DFT results

(110)-oriented rock-salt manganese(II) oxide surface in Fm-3m, No. 225, 9.4 Å thick film / PW91 (remark: not the ground state; doubtful: it includes the strain energy of another functional's geometry) / surface formation energy: 1.1 J/m²
(010)-oriented MoGeSi surface in Cmmm, No. 65, 16.2 Å thick film / MACE-MPA-0 (machine-learned potential) / surface formation energy: 1.7 J/m²
(100)-oriented Mg3Zn2O5 surface in C2/m, No. 12, 8.7 Å thick film / rigid-ion Morse (force field) / surface formation energy: 2.8 J/m²
LiAlO2 in P41212, (001) surface, 6.3 Å film / SevenNet-l3i5 (machine-learned potential) / surface formation energy: 1.6 J/m²
(100)-oriented scandium aluminate surface in C2/m, No. 12, 12.3 Å thick film / SevenNet-l3i5 (machine-learned potential) / surface formation energy: 0.6 J/m²
Lu2Si2O7 in C2/m, (110) surface, 16.0 Å film / PET-OMat-S (machine-learned potential) / surface formation energy: 1.0 J/m²
(001)-oriented germania surface in P4_32_12, No. 96, 5.5 Å thick film / DFT-PBE / surface formation energy: 1.4 J/m²
Mo2AsP in Pmc21, (010) surface, 19.2 Å film / DFT (LDA) (remark: doubtful: it includes the strain energy of another functional's geometry) / surface formation energy: 2.6 J/m²
(11-20)-oriented Y2ScGaN4 surface in R3m, No. 160, 4.9 Å thick film / DFT-r2SCAN / surface formation energy: 2.0 J/m²
(10-10)-oriented WTiC2 surface in R-3m, No. 166, 5.3 Å thick film / DFT-PBEsol (remark: doubtful: it includes the strain energy of another functional's geometry) / surface formation energy: 3.6 J/m²
(11-20)-oriented WMo2N3 surface in P-6m2, No. 187, 5.7 Å thick film / PET-MAD-S 1.6 (machine-learned potential) / surface formation energy: 2.1 J/m²
W3Mo2 in Fmmm, (010) surface, 6.7 Å film / PW91 (remark: doubtful: it includes the strain energy of another functional's geometry) / surface formation energy: 3.1 J/m²